With r2SCAN molecular dynamics, we obtain for the recoil ejection of AlF2 from the surface of fluorinated α-Al2O3(0001), with 15.3 bridging F per nm², then modified (O replaced by 2 F: 1.5 per nm²) (single trajectory, recoil energy 11.42 eV, whole AlF2 group kicked along the outward surface normal, 3 Al–F bonds to the surface, group's Al atom 1.10 Å below the topmost atom, 1.37 nm² cell, 0 K) a kinetic energy of the AlF2 along the normal (at 9.11 fs) of 10.02 eV, a kinetic energy of the AlF2 along the normal (at 19.09 fs) of 7.76 eV, a kinetic energy of the AlF2 along the normal (at 30.23 fs) of 5.82 eV, a kinetic energy of the AlF2 along the normal (at 43.05 fs) of 4.34 eV, a kinetic energy of the AlF2 along the normal (at 57.64 fs) of 3.25 eV and a kinetic energy of the AlF2 along the normal (at 76.83 fs) of 2.47 eV.